La2 O4 Si1 in P2$_1$ by r2SCAN → ΔH$_f$ -3.3 eV atom⁻¹